First-principles data

SrMgPtGe2 [I-4m2], +2.25% biaxial strain in the (001) plane, other dimensions held; r2SCAN+D3(BJ)-ATM; density of states within about 0.2 eV of the Fermi energy 0.339 states/eV per atom; E(ε) − E(0) 10.93 meV atom⁻¹; half-trace of the in-plane stress tensor (compression negative) 3.575 GPa
RbMgH2Cl [P4/mmm, no. 123]; r²SCAN; unit-cell edge length a 4.313 Å; lattice parameter c 5.020 Å; calculated density 2.618 g/cc; average nearest-neighbor distance 2.406 Å; average distance between Cl and its 2 nearest neighbours 2.510 Å
ordered CrTe1.25Se0.75 [R3, no. 146]; GGA-PBEsol; ΔHf -0.20 eV per atom
Sr2TiGeO6 [Fm-3m, no. 225]; GGA-PBEsol; ΔHf -2.82 eV per atom